Computed values

Compound, Space group, System, Theory, Remark, Result
Fr₂RbNbTe₄, I4̄2m, -, r2SCAN+SOC, -, harmonic mean of the directional hole effective masses 1.109 mₑ
Ag₂Zn₂TeO₆, C2/m, "Zn-site Ga (Ga_{Zn}), 1 in every 8 substituted", r2SCAN meta-GGA, -, unit cell dimension a 5.323 Å; b lattice parameter 9.184 Å; c lattice constant 6.447 Å; mean distance between the dopant and its 6 nearest neighbours 2.013 Å; relative variation of the volume per atom 1.163 %
Sr₂As, I4/mmm, "As-site Ge (Ge_{As}), 1 in every 10 substituted", HSE06 hybrid DFT, doubtful: it includes the strain energy of another functional's geometry, energy of substitution 1.42 eV
Pb₄Cd₂Sn₂AsTe₇, Cm, far configuration, DFT-LDA, -, computed energy of the lowest unoccupied state relative to the highest occupied state 0.000 eV
delafossite CuInO2, R-3m, -, SG4, -, computed maximum gap around the Fermi energy 0.341 eV; computed energy of the lowest unoccupied state relative to the highest occupied state 0.341 eV
Sb₅Se₈, F4̄3m, -, DFT (PBEsol), without LO-TO splitting, ω_max(Γ) 192 cm^-1
YSc₂InN₄, P2/m, -, evGW0@PBEsol, -, computed Eg 1.79 eV
Sr₃HfNb₂O₉, P4/mmm, "neutral Sr-site vacancy (V_{Sr}) (site 2 of 2), simulation box of 30 atoms", HSE06 hybrid DFT, -, N(E) within ~0.4 eV of EF 0.155 states/eV per atom
Ra₂MgSb₂, Ibam, "neutral native Sb interstitial (Sbᵢ), 30-atom cell, chemical potentials of the pure elements", r2SCAN meta-GGA, -, energy of formation 2.01 eV
InGa5As3Sb3, Pmm2, "neutral As-on-Sb antisite (site 1 of 3), 24-atom cell, from the pure elements", r2SCAN+D3(BJ)-ATM, -, energy of formation -0.48 eV
IrSi (100), P2₁/c, d_slab = 4.2 Å, r2SCAN meta-GGA, -, N(E) within ~0.2 eV of EF 0.231 states/eV per atom
MgO2, Pa-3, "B substituting for O, 3.12% B", LAK, -, cell spin magnetic moment 1 μB; maximum local spin moment 0.137 μB
C14 TiCr₂, -, -, HSE06 hybrid DFT, doubtful: it includes the strain energy of another functional's geometry, enthalpy of formation 0.65 eV per atom
Cs2PdH4, P42/mnm, "(100) surface, 12.2 Å film", HSE06 hybrid DFT, -, film thickness t from the outermost nuclear positions 11.13 Å; shortest interatomic distance d_min 1.633 Å
L12 Fe₃Ge, -, "Fe-site Be (Be_{Fe}), 1 in every 24 substituted", PBEsol+DMFT, -, maximum PM-phase persistent d-shell moment 1.811 μB; maximum equal-time d-shell moment 2.339 μB
PdCu₄, C2/m, -, MEAM (force field), without LO-TO splitting, ω_max(Γ) 210 cm^-1